DFT results

* α-quartz SiO2 (P3_221), Zr substitutional on Si adjacent to an O self-interstitial, charge +1, spin 1/2, about C1 symmetry, nucleus: O with 1 Si at 1.61 Å and 1 Zr at 1.92 Å, 2.63 Å from the atom with the most spin: HSE06 hybrid DFT p contribution to the site's PAW-sphere spin magnetisation 0.017 electrons
* theta-Al2O3 (C2/m), vacancy of Al next to interstitial H, charge -1, spin 1/2, on the Al site with 4 O at a mean 1.77 Å, about Cs symmetry, nucleus: O with 4 Al at 1.80 to 2.02 Å, 2.61 Å from the atom with the most spin, mean of 2 alike: HSE06 hybrid DFT p contribution to the site's PAW-sphere spin magnetisation 0.026 electrons
* cassiterite (SnO2), Ni substitutional on Sn, charge -2, spin 1, about D2h symmetry, nucleus: O with 2 Sn at 1.99 to 2.01 Å and 1 Ni at 2.09 Å, 2.09 Å from the atom with the most spin, mean of 4 alike: HSE06 hybrid DFT p contribution to the site's PAW-sphere spin magnetisation 0.026 electrons
* AlN, Pt substitutional on Al, charge -2, spin 1/2, about C1 symmetry, nucleus: N with 3 Al at 1.80 to 1.84 Å and 1 Pt at 2.06 Å, 2.06 Å from the atom with the most spin: HSE06 hybrid DFT p contribution to the site's PAW-sphere spin magnetisation 0.037 electrons
* hexagonal GeO2, N substitutional on O adjacent to an Y substitutional on Ge, charge 0, spin 1, about C1 symmetry, nucleus: O with 2 Ge at 1.74 Å, 3.03 Å from the atom with the most spin: HSE06 hybrid DFT p contribution to the site's PAW-sphere spin magnetisation 0.008 electrons
* HfZrO4 (Pc), Si substitutional on Hf adjacent to a Si substitutional on Hf, polar orthorhombic phase, Hf and Zr in alternate (001) planes, charge -1, spin 1/2, about C1 symmetry, nucleus: O with 2 Zr at 2.09 to 2.31 Å and 2 Hf at 2.18 to 2.27 Å, 3.91 Å from the atom with the most spin: HSE06 hybrid DFT (remark: this charge is never the stable one) p contribution to the site's PAW-sphere spin magnetisation 0.005 electrons
* monoclinic ZrO2 (P2_1/c), Ga substitutional on Zr, charge +1, spin 1, about C1 symmetry, nucleus: O with 2 Zr at 2.06 to 2.11 Å and 1 O at 2.32 Å, 3.04 Å from the atom with the most spin: HSE06 hybrid DFT (remark: a lower, rearranged state exists) p contribution to the site's PAW-sphere spin magnetisation 0.581 electrons
* wurtzite GaN (P63mc), Os on Ga's site, charge 0, spin 1/2, about Cs symmetry, nucleus: N with 3 Ga at 1.92 to 1.96 Å and 1 Os at 2.05 Å, 2.05 Å from the atom with the most spin, mean of 2 alike: HSE06 hybrid DFT p contribution to the site's PAW-sphere spin magnetisation 0.025 electrons